{"formula": "(001) WTiO4 surface", "sg": "P2_1, #4", "case": "5.1-Å-thick slab", "xc": "HSE", "VBM depth below vacuum [eV]": 6.88}
{"formula": "(100) Na2InGaSe4 surface", "sg": "I-4, #82", "case": "16.8-Å-thick slab", "xc": "GGA-PBEsol", "VBM depth below vacuum [eV]": 5.68}